Task: estimate the DFT (LDA) result for the (100) surface of Ag8As in I4/mmm (8.7 Å film) (remark: doubtful).
Answer: vacuum work function 4.6 eV

Task: estimate the HISS+SOC result for Cd2HgO3 (010) in Imm2 (5.4 Å thick).
Answer: computed band gap E_g 1.9 eV

Q: What does vdW-DF give for Al2Ba3O9Sn in P-3m1?
A: The electronic DOS in a window of about ±0.4 eV centered on the Fermi energy is 0.759 states/eV per atom.

Q: What does DFT-r2SCAN give for Au2Cu2SbSn (100) in I4mm (8.3 Å thick)?
A: The E_surf is 0.8 J m⁻².

Task: estimate the r2SCAN+rVV10 result for Ge2Sn in Imma (remark: doubtful: it includes the strain energy of another functional's geometry).
Answer: E_f 0.1 eV atom⁻¹

Q: What does DFT-HSE06 give for AsLaSSr (11-20) in R3m (8.6 Å thick)?
A: The E_surf is 0.9 J m⁻².

Q: What does DFT-HSE06 give for Al4As2NP in I-42m?
A: The electron band mass is 0.23 m₀.

Q: What does DFT-r2SCAN give for a (001) film of HfTi2VO8 (about 10 Å thick (on the ordered crystal's own axes), with Se for the outermost O)?
A: The electronic DOS in a window of about ±0.2 eV centered on the Fermi energy is 0.224 states/eV per atom, the spin polarization P close to the Fermi level is 77.59 % and the highest spin moment of any atom is 1.633 μ_B.

Task: estimate the DFT-PBEsol result for the (010) surface of MgRh2Zn3 in P21/m (6.0 Å film).
Answer: computed band gap E_g 0.0 eV

Task: estimate the DFT-r2SCAN result for a (100)-oriented film of In2Te (ca. 9 Å thick) (remark: doubtful).
Answer: vacuum work function 4.2 eV

Q: What does DFT-HSE06 give for Co-site Sb (SbCo) in hexagonal Co3N (substituted fraction x = 1/18) (remark: doubtful)?
A: The energy of substitution is -0.4 eV.

Task: estimate the DFT-r2SCAN result for Cl2F2Fr2Hg (100) in I4/mmm (9.9 Å thick).
Answer: EA 2.8 eV

Q: What does PET-OMat-S (machine-learned potential) give for Se-site Te (TeSe) (next to 1 Y) in Ba2InSe5Y in P2_1 (substituted fraction x = 1/20)?
A: The energy of substitution is 0.8 eV.

Q: What does DFT-HSE06 give for a neutral B interstitial (B_{i}) in GeTe2Y3 in P-3m1 (24-atom host supercell, chemical potentials taken from the elemental phases) (remark: doubtful: it includes the strain energy of another functional's geometry)?
A: The formation energy is 2.9 eV.

Task: estimate the DFT-PBEsol result for Fe-site Cu (CuFe) in FeMn3P2 in Pm (substituted fraction x = 1/4) (remark: doubtful).
Answer: spin polarization P close to the Fermi level 0.23 %

Task: estimate the rVV10 result for Pd2Te2SeS in P3m1.
Answer: softest optical mode frequency at q = 0 (negative if unstable) 39.71 1/cm

Q: What does PBEsol+DMFT give for N-site As (AsN) in AuMn3N in Pm-3m (substituted fraction x = 1/8) (remark: not the ground state)?
A: The largest long-lived d-shell local moment in the paramagnetic state is 3.663 μ_B and the maximum short-time (τ = 0) d-shell moment is 3.808 μ_B.

Q: What does DFT-PBEsol give for InGaSe3 in Cc?
A: The softest optical mode frequency at q = 0 (negative if unstable) is 39.60 1/cm.

Task: estimate the DFT-HSE06 result for Al4MgSr (10-10) in P6/mmm (4.0 Å thick) (remark: doubtful: it includes the strain energy of another functional's geometry).
Answer: E_surf 1.0 J m⁻²

Task: estimate the r2SCAN+D3(BJ) result for K2In2I5Br in P1.
Answer: atomic volume 42 Å3/atom

Task: estimate the DFT-r2SCAN result for calcite (CCaO3).
Answer: computed widest gap in the density of states around E_F 5.801 eV and computed E_LUMO − E_HOMO 5.801 eV

Q: What does DFT-PBEsol give for S substituting for N (site 4 of 7) in Sc4Al3N7 in Cm (1 in 21) (remark: doubtful)?
A: The energy of substitution is 2.0 eV.

Q: What does DFT-HSE06 give for CoPt2 in I4/mmm?
A: The magnetization M is 0.9 μB per atom.

Task: estimate the r2SCAN+SOC result for MnP-type PtSi (110) (7.6 Å thick).
Answer: electronic DOS in a window of about ±0.2 eV centered on the Fermi energy 0.323 states/eV per atom